Calculated properties

With r2SCAN+rVV10, we obtain for a (131)-oriented Sb5 Sc6 Te1 surface [C2/m] an E_vac − EF of 4.00 eV.
With DFT-r2SCAN, we obtain for Ba1 Nb2 O6 Ti2 [I4/mmm] a bulk modulus B0 of 183 GPa.
Calculations on TiGaGe [Cmcm] with anisotropic Eliashberg theory in r2SCAN yield an anisotropic Eliashberg Tc with the r2SCAN functional (incl. SOC correction, if any) of 0.6 K.
Calculations on Cd1 Na2 S4 Sn1 [I-4] (temperature: 300) with self-consistent phonons (a learned potential corrected by r2SCAN+rVV10, on DFT's structure as the potential relaxed it when warm) yield a SCPH anharmonicity σ at T = 300 K excluding zero-point fluctuations (interatomic potential corrected to the r2SCAN level) of 0.32.
Calculations on Fe1 S8 Ta4 [P63/mmc] with r2SCAN+rVV10 yield a net magnetization of 0.26 Bohr magnetons per atom.
Calculations on Cd2 S1 Se2 Zn1 [Imm2] with DFT-r2SCAN yield a volume of 25.4 Å3/atom.
With r2SCAN+U+rVV10, quasi-harmonic to first order, we obtain for Br8 Mn3 Na1 [C2/m] an αV/3 (300 K, r2SCAN+U) of 28.8 ppm/°C, a thermodynamic Grüneisen parameter at 300 K from r2SCAN with a Hubbard U correction of 1.03 and a r2SCAN+U thermal pressure coefficient at 300 K of 1.55 MPa/K.
Calculations on Ag3 O1 [P-31m] with r2SCAN, from the optical spectrum yield a plasma frequency ωp of the free electrons of 1.76 eV.
Calculations on SrScIO6 [P312] with an optimally tuned hybrid (PBE-based, with a spin-orbit correction) yield a theoretical difference between the minimum direct gap and the fundamental gap with the optimally tuned hybrid functional of 0.19 eV.
Calculations on Al1 In1 O2 [Pna21] with r2SCAN+rVV10 with the gap of HSE06, with independent particles yield a thin-film extinction coefficient (k) at λ = 365 nm of 1.21 and a film RI at 365 nm of 3.52.
With DFT-r2SCAN, we obtain for Ba2 Ce1 O6 Pt1 [Fm-3m] a bulk modulus B0 of 153 GPa.
Calculations on a (321)-oriented Al2 B1 Fe5 surface [I4/mcm] with DFT-r2SCAN yield a specific surface energy of 1.87 J/m^2.